dissociation of adsorbed HCO into adsorbed CO and H on the Al/Rh-terminated RhAl(110) surface / harmonic transition-state theory on r²SCAN+rVV10//rev-vdW-DF2 (remark: the same calculation in rev-vdW-DF2 missed its lab check on barriers) / decadic logarithm of the forward rate coefficient in s⁻¹ at 200 °C: 7.1 / decadic logarithm of the forward rate coefficient in s⁻¹ at 300 °C: 8.1 / decadic logarithm of the forward rate coefficient in s⁻¹ at 400 °C: 8.9 / log₁₀(k_−1/s⁻¹), reverse step, per site with θ = 1 for each reacting adsorbate, T = 300 °C: -3.6
CH$_3$CH* + O* -> CH$_2$CH* + OH* on Rh (211) / harmonic transition-state theory on r²SCAN+rVV10//rev-vdW-DF2 (remark: the same calculation in rev-vdW-DF2 missed its lab check on barriers; the slab's lower magnetic state isn't used) / log10 of the forward rate constant in site⁻¹ s⁻¹ at 200 °C and unit coverages: 3.6 / log10 of the forward rate constant in site⁻¹ s⁻¹ at 300 °C and unit coverages: 5.1 / log10 of the forward rate constant in site⁻¹ s⁻¹ at 400 °C and unit coverages: 6.1 / log₁₀(k_−1/s⁻¹), reverse step, per site with θ = 1 for each reacting adsorbate, T = 300 °C: 1.6
elementary step CH$_3$NH* + * → CH$_3$* + NH* on Si-terminated Mo$_5$Si$_3$(110) / harmonic transition-state theory on rev-vdW-DF2 (remark: this method missed its lab check on barriers) / decadic logarithm of the forward rate coefficient in s⁻¹ at 200 °C: -10.8 / decadic logarithm of the forward rate coefficient in s⁻¹ at 300 °C: -6.5 / decadic logarithm of the forward rate coefficient in s⁻¹ at 400 °C: -3.5 / log₁₀(k_−1/s⁻¹), reverse step, per site with θ = 1 for each reacting adsorbate, T = 300 °C: -10.8
reaction TaNCl* + H* → TaN* + HCl* on N-terminated ε-TaN(10-11) / harmonic transition-state theory on optB88-vdW//rev-vdW-DF2 (remark: the same calculation in rev-vdW-DF2 missed its lab check on barriers; only an estimate, as no saddle converged; a reactant or product has no intact minimum) / log10 of the forward rate constant in site⁻¹ s⁻¹ at 200 °C and unit coverages: -24.9 / log10 of the forward rate constant in site⁻¹ s⁻¹ at 300 °C and unit coverages: -18.2 / log10 of the forward rate constant in site⁻¹ s⁻¹ at 400 °C and unit coverages: -13.6
dissociation of adsorbed Cu(CH$_3$N(CH$_3$)CH$_2$CH(CH$_2$)O) into adsorbed Cu and adsorbed CH$_3$N(CH$_3$)CH$_2$CH(CH$_2$)O on Al-terminated θ-CuAl$_2$(001) / harmonic transition-state theory on rev-vdW-DF2 (remark: this method missed its lab check on barriers) / decadic logarithm of the forward rate coefficient in s⁻¹ at 200 °C: 6.7 / decadic logarithm of the forward rate coefficient in s⁻¹ at 300 °C: 7.7 / decadic logarithm of the forward rate coefficient in s⁻¹ at 400 °C: 8.4
Al(CH$_3$)$_2$(ads) + TiF$_4$(ads) → Al(CH$_3$)$_2$F(ads) + TiF$_3$(ads) on Al-terminated γ-TiAl(110) / harmonic transition-state theory on optB88-vdW//rev-vdW-DF2 (remark: the same calculation in rev-vdW-DF2 missed its lab check on barriers) / log10 of the forward rate constant in site⁻¹ s⁻¹ at 200 °C and unit coverages: 7.2 / log10 of the forward rate constant in site⁻¹ s⁻¹ at 300 °C and unit coverages: 8.0 / log10 of the forward rate constant in site⁻¹ s⁻¹ at 400 °C and unit coverages: 8.6 / log₁₀(k_−1/s⁻¹), reverse step, per site with θ = 1 for each reacting adsorbate, T = 300 °C: 11.2
elementary step Al(C$_2$H$_5$)Cl* + * → AlCl* + C$_2$H$_5$* on Al-terminated RuAl(100) / harmonic transition-state theory on rev-vdW-DF2 (remark: this method missed its lab check on barriers) / decadic logarithm of the forward rate coefficient in s⁻¹ at 200 °C: 6.9 / decadic logarithm of the forward rate coefficient in s⁻¹ at 300 °C: 7.9 / decadic logarithm of the forward rate coefficient in s⁻¹ at 400 °C: 8.6 / log₁₀(k_−1/s⁻¹), reverse step, per site with θ = 1 for each reacting adsorbate, T = 300 °C: 9.8
the reaction Si3H8* → SiH3SiHSiH3* + H* on Ru/Si-terminated CsCl-type RuSi(110) / harmonic transition-state theory on RPBE//rev-vdW-DF2 (remark: an adsorbate has partly split; the surface itself rearranges; it probably has a faster way to split) / decadic logarithm of the forward rate coefficient in s⁻¹ at 200 °C: 5.1 / decadic logarithm of the forward rate coefficient in s⁻¹ at 300 °C: 6.4 / decadic logarithm of the forward rate coefficient in s⁻¹ at 400 °C: 7.3
surface reaction SiCl_ads + H_ads → HCl_ads + Si_ads on Cu(111) / harmonic transition-state theory on rev-vdW-DF2 (remark: this method missed its lab check on barriers; only an estimate, as no saddle converged) / log10 of the forward rate constant in site⁻¹ s⁻¹ at 200 °C and unit coverages: -2.2 / log10 of the forward rate constant in site⁻¹ s⁻¹ at 300 °C and unit coverages: 0.5 / log10 of the forward rate constant in site⁻¹ s⁻¹ at 400 °C and unit coverages: 2.4 / log₁₀(k_−1/s⁻¹), reverse step, per site with θ = 1 for each reacting adsorbate, T = 300 °C: 10.8
reaction Ni(tmeda)Cl* → Ni(tmeda)* + Cl* on Ni-terminated δ-Ni2Si(100) (axes b < a < c), tmeda: tetramethylethylenediamine / harmonic transition-state theory on r²SCAN+rVV10//rev-vdW-DF2 (remark: the same calculation in rev-vdW-DF2 missed its lab check on barriers) / decadic logarithm of the forward rate coefficient in s⁻¹ at 200 °C: 12.1 / decadic logarithm of the forward rate coefficient in s⁻¹ at 300 °C: 12.1 / decadic logarithm of the forward rate coefficient in s⁻¹ at 400 °C: 12.2 / log₁₀(k_−1/s⁻¹), reverse step, per site with θ = 1 for each reacting adsorbate, T = 300 °C: 9.2
dissociation of adsorbed AlFI$_2$ into adsorbed AlI$_2$ and F on the Al/Ir-terminated IrAl(110) surface / harmonic transition-state theory on rev-vdW-DF2 (remark: this method missed its lab check on barriers; further bonds break past the saddle) / decadic logarithm of the forward rate coefficient in s⁻¹ at 200 °C: -3.5 / decadic logarithm of the forward rate coefficient in s⁻¹ at 300 °C: -0.7 / decadic logarithm of the forward rate coefficient in s⁻¹ at 400 °C: 1.2 / log₁₀(k_−1/s⁻¹), reverse step, per site with θ = 1 for each reacting adsorbate, T = 300 °C: 11.0 / base-10 logarithm of the reactive sticking coefficient at 300 °C: 0.0
the reaction MeCpH* → (MeCp)* + H* on Ir(111), MeCpH: 1-methylcyclopentadiene / harmonic transition-state theory on rev-vdW-DF2 (remark: this method missed its lab check on barriers) / decadic logarithm of the forward rate coefficient in s⁻¹ at 200 °C: 8.0 / decadic logarithm of the forward rate coefficient in s⁻¹ at 300 °C: 8.9 / decadic logarithm of the forward rate coefficient in s⁻¹ at 400 °C: 9.6 / log₁₀(k_−1/s⁻¹), reverse step, per site with θ = 1 for each reacting adsorbate, T = 300 °C: 4.7 / base-10 logarithm of the reactive sticking coefficient at 300 °C: 0.0
SiH$_2$OH* dissociation into SiH$_2$* and OH* on Mo(110) / harmonic transition-state theory on optB88-vdW//rev-vdW-DF2 (remark: the same calculation in rev-vdW-DF2 missed its lab check on barriers) / decadic logarithm of the forward rate coefficient in s⁻¹ at 200 °C: 7.8 / decadic logarithm of the forward rate coefficient in s⁻¹ at 300 °C: 8.6 / decadic logarithm of the forward rate coefficient in s⁻¹ at 400 °C: 9.1 / log₁₀(k_−1/s⁻¹), reverse step, per site with θ = 1 for each reacting adsorbate, T = 300 °C: 5.3
reaction W(Cp)* + O* → W(cyclo[CCHCHCHCH])* + OH* on W(110) / harmonic transition-state theory on r²SCAN+rVV10//rev-vdW-DF2 (remark: the same calculation in rev-vdW-DF2 missed its lab check on barriers) / log10 of the forward rate constant in site⁻¹ s⁻¹ at 200 °C and unit coverages: -2.6 / log10 of the forward rate constant in site⁻¹ s⁻¹ at 300 °C and unit coverages: 0.0 / log10 of the forward rate constant in site⁻¹ s⁻¹ at 400 °C and unit coverages: 1.8 / log₁₀(k_−1/s⁻¹), reverse step, per site with θ = 1 for each reacting adsorbate, T = 300 °C: 8.0
the reaction cyclo[CH2CH2CH2CH2CH]* → cyclo[CH2CH2CH2CHCH]* + H* on Si-terminated PtSi(011) (axes b < a < c) / harmonic transition-state theory on RPBE//rev-vdW-DF2 / decadic logarithm of the forward rate coefficient in s⁻¹ at 200 °C: 1.7 / decadic logarithm of the forward rate coefficient in s⁻¹ at 300 °C: 3.7 / decadic logarithm of the forward rate coefficient in s⁻¹ at 400 °C: 5.1 / log₁₀(k_−1/s⁻¹), reverse step, per site with θ = 1 for each reacting adsorbate, T = 300 °C: 1.6
PH$_3$* ⟶ PH$_2$* + H* at the Si-terminated (011) facet of RhSi (MnP structure type, lattice constants b < a < c) / harmonic transition-state theory on RPBE//rev-vdW-DF2 (remark: the barrier may be too low, as DFT didn't follow the whole path) / decadic logarithm of the forward rate coefficient in s⁻¹ at 200 °C: 8.2 / decadic logarithm of the forward rate coefficient in s⁻¹ at 300 °C: 9.0 / decadic logarithm of the forward rate coefficient in s⁻¹ at 400 °C: 9.5 / log₁₀(k_−1/s⁻¹), reverse step, per site with θ = 1 for each reacting adsorbate, T = 300 °C: 6.9 / base-10 logarithm of the reactive sticking coefficient at 300 °C: -3.0